Mg₂KCsF₆ (space group Fm-3m) was studied in vdW-DF-C09, where its bulk modulus B0 equals 78 GPa. Within PET-OMat-S+D3(BJ) (machine-learned potential), WMo2Se6 (space group Cm) is found to have a bulk modulus B0 of 55 GPa. L12 PdNi₃ was studied in DFT (PBEsol), where its bulk modulus B0 equals 217 GPa. ordered ZnSe₀.₂₅S₀.₇₅ (space group P-43m) was studied in MACE-MPA-0 (machine-learned potential), where its bulk modulus B0 equals 67 GPa. Within DFT (PBE), In₄SiGe₃O₁₄ (space group R-3m) is found to have a bulk modulus B0 of 200 GPa. ZnSiCS (space group R3m) was studied in DFT (PBEsol), where its bulk modulus B0 equals 137 GPa. Within PET-MAD-S 1.6 (machine-learned potential), Si₄Ge₃C (space group P-43m) is found to have a bulk modulus B0 of 102 GPa. Within GFN1-xTB (tight binding), gray tin (Sn) is found to have a bulk modulus B0 of 59 GPa. In the lab, it shows a bulk modulus of 42.5 GPa (semiconducting form). rock-salt LiCl (space group Fm-3m) was studied in DFT (PBE), where its bulk modulus B0 equals 34 GPa. In experiments on it, the bulk modulus is 29.65 GPa (rock salt, 295 K, isothermal, ultrasonic pulse). CuCo (space group P-6m2) was studied in DFT (PBEsol), where its bulk modulus B0 equals 195 GPa. Ga₄Te₃SSe₂ (space group P1) was studied in MACE-MPA-0 (machine-learned potential), where its bulk modulus B0 equals 27 GPa. Within PET-OMat-S (machine-learned potential), CrMn2GaN (space group Pmm2) is found to have a bulk modulus B0 of 151 GPa. Sc2Sb2Se3Te3 (space group Pm) was studied in SevenNet-0 (machine-learned potential), where its bulk modulus B0 equals 12 GPa. Within rigid-ion Morse (force field), ordered Sn₀.₂₅Si₀.₇₅O₂ (space group C2) is found to have a bulk modulus B0 of 10 GPa. MoSiO4 (space group Cmmm) was studied in DFT (PBE), where its bulk modulus B0 equals 270 GPa. Within SevenNet-0 (machine-learned potential), akimotoite (MgSiO₃) (space group R-3) is found to have a bulk modulus B0 of 182 GPa. Measurements on MgSiO3 (R-3) find a bulk modulus of 212 GPa (ilmenite, 300 K). InLi₄Na₂Sb (space group R-3m) was studied in MACE-MPA-0 (machine-learned potential), where its bulk modulus B0 equals 26 GPa. Ga2Al2SbAs3 (space group Fmm2) was studied in DFT (PBE), where its bulk modulus B0 equals 59 GPa. Within SevenNet-0+D3(BJ) (machine-learned potential), ordered Hf₀.₇₅Ti₀.₂₅S₂ (space group P2/m) is found to have a bulk modulus B0 of 45 GPa. Within DFT (PBEsol), Tl₂KCsO₂ (space group P-1) is found to have a bulk modulus B0 of 20 GPa. AlScYLaO₆ (space group R3) was studied in DFT (PBE), where its bulk modulus B0 equals 154 GPa. Within SevenNet-0 (machine-learned potential), W₃Ag (space group Fm-3m) (remark: doubtful: the cell is unstable against strain in DFT) is found to have a bulk modulus B0 of 269 GPa. Within MACE-MPA-0 (machine-learned potential), Ni₄CoSi₁₀ (space group C2/m) is found to have a bulk modulus B0 of 176 GPa. BiSbTe₃ (space group P2/m) was studied in PBE+D3(BJ), where its bulk modulus B0 equals 37 GPa.